Simulation summary

Crystal; Space group; Functional; Remark; Result
B1 scandium monoselenide; -; PBEsol + Boltzmann transport with electron-phonon scattering; "the same calculation in r2SCAN missed its lab check; the lattice has imaginary phonons at 295 K in one or more functionals"; "intrinsic (phonon-limited) resistivity ρ at 295 K 43.1 μΩ-cm; carrier mean free path of the electrons at 295 K, as the ρλ product over the electron-phonon resistivity 2.17 nm"
LuPdIn; P-62m; r2SCAN + Boltzmann transport; "this method missed its lab check; the phonons aren't converged"; "ρph along the a axis at 295 K 55.8 μΩ-cm; phonon-limited electrical resistivity along c at 295 K 25.4 μΩ-cm; phonon-limited electrical resistivity at 295 K, averaged over directions 39.9 μΩ-cm"
LaPd₂Si₂; I4/mmm; PBEsol + Boltzmann transport; the same calculation in r2SCAN missed its lab check; "ρph along the a axis at 295 K 26.8 μΩ-cm; phonon-limited electrical resistivity along c at 295 K 11.2 μΩ-cm; phonon-limited electrical resistivity at 295 K, averaged over directions 18.3 μΩ-cm"
L12-ordered CuAu₃; -; r2SCAN + Boltzmann transport; this method missed its lab check; "intrinsic (phonon-limited) resistivity ρ at 295 K 4.92 μΩ-cm; intrinsic (phonon-limited) resistivity ρ at 373 K 6.26 μΩ-cm; intrinsic (phonon-limited) resistivity ρ at 673 K 11.2 μΩ-cm"
NaHg₂; P6/mmm; PBEsol + Boltzmann transport with electron-phonon scattering; "the same calculation in r2SCAN missed its lab check; the lattice has imaginary phonons at 295 K in one or more functionals; the phonons aren't converged"; "ρph along the a axis at 295 K 17.9 μΩ-cm; phonon-limited electrical resistivity along c at 295 K 13.3 μΩ-cm; phonon-limited resistivity 3/Tr(σ) at 295 K 16.0 μΩ-cm; carrier mean free path of the electrons at 295 K, as the ρλ product over the electron-phonon resistivity 8.13 nm"
MnP-type palladium monosilicide; -; PBEsol + Boltzmann transport; the same calculation in r2SCAN missed its lab check; "ρph along the a axis at 295 K 11.9 μΩ-cm; b-axis phonon-limited resistivity at 295 K 16.1 μΩ-cm; phonon-limited electrical resistivity along c at 295 K 15.4 μΩ-cm; phonon-limited electrical resistivity at 295 K, averaged over directions 14.2 μΩ-cm"
copper disulfide; Pnnm; RPBE + Boltzmann transport; the same calculation in r2SCAN missed its lab check; "ρph along the a axis at 295 K 23.1 μΩ-cm; b-axis phonon-limited resistivity at 295 K 35.2 μΩ-cm; phonon-limited electrical resistivity along c at 295 K 32.1 μΩ-cm; phonon-limited electrical resistivity at 295 K, averaged over directions 29.2 μΩ-cm"
rocksalt scandium monosulfide; Fm-3m; PBEsol + Boltzmann transport with electron-phonon scattering; the same calculation in r2SCAN missed its lab check; "intrinsic (phonon-limited) resistivity ρ at 295 K 25.0 μΩ-cm; carrier mean free path of the electrons at 295 K, as the ρλ product over the electron-phonon resistivity 3.37 nm"
ScCu₂; I4/mmm; PBEsol + Boltzmann transport with electron-phonon scattering; the same calculation in r2SCAN missed its lab check; "ρph along the a axis at 295 K 11.2 μΩ-cm; phonon-limited electrical resistivity along c at 295 K 13.6 μΩ-cm; phonon-limited resistivity 3/Tr(σ) at 295 K 11.9 μΩ-cm; carrier mean free path of the electrons at 295 K, as the ρλ product over the electron-phonon resistivity 11.3 nm"
pentatungsten trisilicide; I4/mcm; r2SCAN + Boltzmann transport; "this method missed its lab check; the mean free path is too short for Boltzmann transport to be reliable"; "ρph along the a axis at 295 K 44.8 μΩ-cm; phonon-limited electrical resistivity along c at 295 K 54.2 μΩ-cm; phonon-limited electrical resistivity at 295 K, averaged over directions 47.5 μΩ-cm"
full-Heusler LiRhGa₂; -; RPBE + Boltzmann transport; the same calculation in r2SCAN missed its lab check; "intrinsic (phonon-limited) resistivity ρ at 295 K 21.4 μΩ-cm; intrinsic (phonon-limited) resistivity ρ at 373 K 27.2 μΩ-cm; intrinsic (phonon-limited) resistivity ρ at 673 K 48.5 μΩ-cm"
L21 Cu₂TiAl; -; RPBE + Boltzmann transport; the same calculation in r2SCAN missed its lab check; "intrinsic (phonon-limited) resistivity ρ at 295 K 16.9 μΩ-cm; intrinsic (phonon-limited) resistivity ρ at 373 K 21.7 μΩ-cm; intrinsic (phonon-limited) resistivity ρ at 673 K 39.7 μΩ-cm"
fluorite-type cobalt disilicide; Fm-3m; r2SCAN + Boltzmann transport; this method missed its lab check; "intrinsic (phonon-limited) resistivity ρ at 295 K 8.76 μΩ-cm; intrinsic (phonon-limited) resistivity ρ at 373 K 11.7 μΩ-cm; intrinsic (phonon-limited) resistivity ρ at 673 K 22.6 μΩ-cm"
V₂GaC MAX phase; -; RPBE + Boltzmann transport; the same calculation in r2SCAN missed its lab check; "ρph along the a axis at 295 K 17.5 μΩ-cm; phonon-limited electrical resistivity along c at 295 K 36.2 μΩ-cm; phonon-limited electrical resistivity at 295 K, averaged over directions 21.1 μΩ-cm"
fluorite-type NbH2; Fm-3m; PBEsol + Boltzmann transport with electron-phonon scattering; the same calculation in r2SCAN missed its lab check; "intrinsic (phonon-limited) resistivity ρ at 295 K 10.8 μΩ-cm; carrier mean free path of the electrons at 295 K, as the ρλ product over the electron-phonon resistivity 7.45 nm"
B2 MgAg; -; r2SCAN + Boltzmann transport; this method missed its lab check; "intrinsic (phonon-limited) resistivity ρ at 295 K 3.67 μΩ-cm; intrinsic (phonon-limited) resistivity ρ at 373 K 4.69 μΩ-cm; intrinsic (phonon-limited) resistivity ρ at 673 K 8.61 μΩ-cm"
CsCl-type LiPd; Pm-3m; RPBE + Boltzmann transport with electron-phonon scattering; the same calculation in r2SCAN missed its lab check; "intrinsic (phonon-limited) resistivity ρ at 295 K 3.09 μΩ-cm; carrier mean free path of the electrons at 295 K, as the ρλ product over the electron-phonon resistivity 35.7 nm"
HfAu; P4/nmm; RPBE + Boltzmann transport with electron-phonon scattering; the same calculation in r2SCAN missed its lab check; "ρph along the a axis at 295 K 14.6 μΩ-cm; phonon-limited electrical resistivity along c at 295 K 26.4 μΩ-cm; phonon-limited resistivity 3/Tr(σ) at 295 K 17.2 μΩ-cm; carrier mean free path of the electrons at 295 K, as the ρλ product over the electron-phonon resistivity 8.73 nm"
L12 NbZn₃; Pm-3m; r2SCAN+SOC + Boltzmann transport; the same calculation in r2SCAN missed its lab check; "intrinsic (phonon-limited) resistivity ρ at 295 K 11.6 μΩ-cm; intrinsic (phonon-limited) resistivity ρ at 373 K 15.0 μΩ-cm; intrinsic (phonon-limited) resistivity ρ at 673 K 27.7 μΩ-cm"
MgZr₂; R-3m; r2SCAN + Boltzmann transport with electron-phonon scattering; this method missed its lab check; "ρph along the a axis at 295 K 40.0 μΩ-cm; phonon-limited electrical resistivity along c at 295 K 215 μΩ-cm; phonon-limited resistivity 3/Tr(σ) at 295 K 54.9 μΩ-cm; carrier mean free path of the electrons at 295 K, as the ρλ product over the electron-phonon resistivity 3.97 nm"
CaCu5-type YCu₅; -; r2SCAN+SOC + Boltzmann transport; the same calculation in r2SCAN missed its lab check; "ρph along the a axis at 295 K 12.0 μΩ-cm; phonon-limited electrical resistivity along c at 295 K 5.50 μΩ-cm; phonon-limited electrical resistivity at 295 K, averaged over directions 8.61 μΩ-cm"
CaPb; P4/mmm; PBEsol + Boltzmann transport with electron-phonon scattering; "the same calculation in r2SCAN missed its lab check; the lattice has imaginary phonons at 295 K in one or more functionals; the phonons aren't converged"; "ρph along the a axis at 295 K 12.4 μΩ-cm; phonon-limited electrical resistivity along c at 295 K 38.1 μΩ-cm; phonon-limited resistivity 3/Tr(σ) at 295 K 16.0 μΩ-cm; carrier mean free path of the electrons at 295 K, as the ρλ product over the electron-phonon resistivity 9.13 nm"
NiAs-type ScTe; P63/mmc; PBEsol + Boltzmann transport with electron-phonon scattering; "the same calculation in r2SCAN missed its lab check; without dispersion, so weakly bound layers or chains may lie too far apart"; "ρph along the a axis at 295 K 54.2 μΩ-cm; phonon-limited electrical resistivity along c at 295 K 34.5 μΩ-cm; phonon-limited resistivity 3/Tr(σ) at 295 K 45.5 μΩ-cm; carrier mean free path of the electrons at 295 K, as the ρλ product over the electron-phonon resistivity 3.86 nm"
Au2ScAl; Fm-3m; r2SCAN + Boltzmann transport; "this method missed its lab check; the phonons aren't converged; the lattice has imaginary phonons at 295 K in one or more functionals; the mean free path is too short for Boltzmann transport to be reliable"; "intrinsic (phonon-limited) resistivity ρ at 295 K 42.4 μΩ-cm; intrinsic (phonon-limited) resistivity ρ at 373 K 52.6 μΩ-cm; intrinsic (phonon-limited) resistivity ρ at 673 K 88.4 μΩ-cm"
moncheite (platinum ditelluride); -; PBEsol + Boltzmann transport with electron-phonon scattering; "the same calculation in r2SCAN missed its lab check; without dispersion, so weakly bound layers or chains may lie too far apart"; "ρph along the a axis at 295 K 16.8 μΩ-cm; phonon-limited electrical resistivity along c at 295 K 20.2 μΩ-cm; phonon-limited resistivity 3/Tr(σ) at 295 K 17.8 μΩ-cm; carrier mean free path of the electrons at 295 K, as the ρλ product over the electron-phonon resistivity 9.12 nm"
Heusler Ni₂HfGa; -; PBEsol + Boltzmann transport with electron-phonon scattering; the same calculation in r2SCAN missed its lab check; "intrinsic (phonon-limited) resistivity ρ at 295 K 63.6 μΩ-cm; carrier mean free path of the electrons at 295 K, as the ρλ product over the electron-phonon resistivity 1.57 nm"
B2 YRh; -; r2SCAN + Boltzmann transport with electron-phonon scattering; "this method missed its lab check; may not be converged"; "intrinsic (phonon-limited) resistivity ρ at 295 K 5.54 μΩ-cm; carrier mean free path of the electrons at 295 K, as the ρλ product over the electron-phonon resistivity 26.5 nm"
CaZn₂Al₂; I4/mmm; RPBE + Boltzmann transport; the same calculation in r2SCAN missed its lab check; "ρph along the a axis at 295 K 8.70 μΩ-cm; phonon-limited electrical resistivity along c at 295 K 12.1 μΩ-cm; phonon-limited electrical resistivity at 295 K, averaged over directions 9.60 μΩ-cm"
LaCu₂; P6/mmm; RPBE + Boltzmann transport with electron-phonon scattering; the same calculation in r2SCAN missed its lab check; "ρph along the a axis at 295 K 16.2 μΩ-cm; phonon-limited electrical resistivity along c at 295 K 28.1 μΩ-cm; phonon-limited resistivity 3/Tr(σ) at 295 K 18.9 μΩ-cm; carrier mean free path of the electrons at 295 K, as the ρλ product over the electron-phonon resistivity 6.20 nm"
HfRh₃; Pm-3m; r2SCAN+SOC + Boltzmann transport; the same calculation in r2SCAN missed its lab check; "intrinsic (phonon-limited) resistivity ρ at 295 K 11.7 μΩ-cm; intrinsic (phonon-limited) resistivity ρ at 373 K 15.0 μΩ-cm; intrinsic (phonon-limited) resistivity ρ at 673 K 27.4 μΩ-cm"
Nb2SnC MAX phase; P63/mmc; r2SCAN+SOC + Boltzmann transport; the same calculation in r2SCAN missed its lab check; "ρph along the a axis at 295 K 14.3 μΩ-cm; phonon-limited electrical resistivity along c at 295 K 32.4 μΩ-cm; phonon-limited electrical resistivity at 295 K, averaged over directions 17.6 μΩ-cm"
tetragonal pentamolybdenum trisilicide; I4/mcm; RPBE + Boltzmann transport; "the same calculation in r2SCAN missed its lab check; the mean free path is too short for Boltzmann transport to be reliable"; "ρph along the a axis at 295 K 45.1 μΩ-cm; phonon-limited electrical resistivity along c at 295 K 54.4 μΩ-cm; phonon-limited electrical resistivity at 295 K, averaged over directions 47.8 μΩ-cm"